First-principles data

formula & case & functional & remark & result \\
\hline
monolayer ZrSSe on monolayer HfSe$_{2}$, S-Zr-Se from the bottom, in the stacking halfway between AbC AbC and AbC BcA & sites lettered from the bottom, anions in capitals, strained to a common lattice & LDA & not checked against measurements; rough, as the gap is nearly or fully closed & energy difference ΔE from the AbC AbC configuration 34.88 meV per unit cell; interlayer distance between facing atomic planes 2.997 Å; electrostatic potential step Δφ across the slab (vacuum above minus below) -125.8 mV \\
bilayer of PtSSe (Se-Pt-S from the bottom) on PtSe$_{2}$ in AbC CaB stacking & sites lettered from the bottom, anions in capitals, strained to a common lattice & optB86b-vdW & not checked against measurements; sensitive to the choice of valence shells & energy difference ΔE from the AbC AbC configuration 113.72 meV per unit cell; interlayer distance between facing atomic planes 3.709 Å \\